## C6H4Cl2 [P21/c]
r²SCAN+rVV10 results
elastic shear modulus: 5.2 GPa
Young's modulus (Y): 13.6 GPa
Poisson ratio: 0.30
density: 1.67 g/cc
bulk modulus: 10.8 GPa
universal anisotropy index (5G_V/GR + KV/KR − 6): 0.53

## Sr8Pd2Au [C2/m]
r²SCAN results
elastic shear modulus: 8.9 GPa
Young's modulus (Y): 23.4 GPa
Poisson ratio: 0.31
density: 4.02 g/cc
bulk modulus: 20.3 GPa
universal anisotropy index (5G_V/GR + KV/KR − 6): 1.9

## orthorhombic TbBS3 [Pna21, no. 33]
r²SCAN results
elastic shear modulus: 31.2 GPa
Young's modulus (Y): 80.0 GPa
Poisson ratio: 0.28
density: 4.58 g/cc
bulk modulus: 61.2 GPa
universal anisotropy index (5G_V/GR + KV/KR − 6): 0.69

## triclinic BaAg2GeTe3Se [P1, no. 1]
r²SCAN+rVV10 results
elastic shear modulus: 11.5 GPa
Young's modulus (Y): 30.6 GPa
Poisson ratio: 0.32
density: 6.01 g/cc
bulk modulus: 25.3 GPa
universal anisotropy index (5G_V/GR + KV/KR − 6): 1.8

## Cs2Ba2(CO3)3 [I213]
r²SCAN results
elastic shear modulus: 15.3 GPa
Young's modulus (Y): 40.8 GPa
Poisson ratio: 0.33
density: 4.30 g/cc
bulk modulus: 40.9 GPa
universal anisotropy index (5G_V/GR + KV/KR − 6): 0.67

## Y2RuRhAl [Imm2]
r²SCAN results
elastic shear modulus: 37.8 GPa
Young's modulus (Y): 102 GPa
Poisson ratio: 0.35
density: 6.78 g/cc
bulk modulus: 114 GPa
universal anisotropy index (5G_V/GR + KV/KR − 6): 0.93

## tetragonal LaCoZnGa2 [P4/mmm, no. 123]
r²SCAN results
elastic shear modulus: 49.4 GPa
Young's modulus (Y): 125 GPa
Poisson ratio: 0.26
density: 6.97 g/cc
bulk modulus: 87.9 GPa
universal anisotropy index (5G_V/GR + KV/KR − 6): 1.9

## orthorhombic Sr3Cu4 [Cmcm, no. 63]
r²SCAN results
elastic shear modulus: 17.9 GPa
Young's modulus (Y): 46.7 GPa
Poisson ratio: 0.30
density: 5.07 g/cc
bulk modulus: 38.5 GPa
universal anisotropy index (5G_V/GR + KV/KR − 6): 0.40